C4H4O4 (P21/c, monoclinic)
functional: r2SCAN+rVV10
electron band mass: 5.60 mₑ

SrNiPdAs2 (I4/mmm)
functional: r²SCAN
Ni–As nearest-neighbor distance: 2.38 Å
Pd–As nearest-neighbor distance: 2.62 Å
Sr–As nearest-neighbor distance: 3.21 Å

CaMg7Zn5 (Imm2)
functional: r²SCAN
imaginary part of the interband dielectric function at 3 eV: 7.4
imaginary part of the interband dielectric function at 5 eV: 1.8

Hf4MoPd3 (P4/mmm, tetragonal)
functional: r²SCAN
density of electronic states at ε_F: 0.84 per eV per atom

6H-perovskite NaBa3Ir2O9
functional: r²SCAN
electron eff. mass (ab plane): 7.4 mₑ
c-axis electron effective mass: 47 mₑ

SrSnBi4 (C2/m, monoclinic)
functional: r2SCAN+rVV10
normalized first moment of the occupied Bi 6p projected density of states about E_F: -2.60 eV

AuTe2I (Pmma, orthorhombic)
functional: r2SCAN+rVV10
imaginary part of the interband dielectric function at 3 eV: 8.8
imaginary part of the interband dielectric function at 5 eV: 6.3

Ta2Ru5B2P (P4/mbm, tetragonal)
functional: r²SCAN
electric field gradient V_zz at Ta: 24.8 ×10²¹ V/m²
η_Q(Ta): 0.79
abs(C_Q) for Ta: 1903 MHz
highest-frequency Ta NQR line: 381 MHz
electric field gradient V_zz at B: -0.19 ×10²¹ V/m²
η_Q(B): 0.23

Cs3Fe2Cl9 (P63/mmc, hexagonal)
functional: r2SCAN+U+rVV10
mean Fe spin moment together with the spin it induces in its surroundings: 5 Bohr magnetons

FeNiGaAl (F-43m, cubic)
functional: r²SCAN
L* (CIELAB colour): 80
CIELAB a* (+ red, − green): -2
b*: 16
C*: 16

Cd2ScPaO6 (R3, rhombohedral)
functional: HSE06
computed smallest direct gap: 4.26 eV
bandgap calculated with spin–orbit coupling (SOC): 4.04 eV
computed SOC-corrected minimum direct gap: 4.25 eV

SrCuV2O7 (Pnma, orthorhombic)
functional: r2SCAN+U
m(Cu): 0.72 Bohr magnetons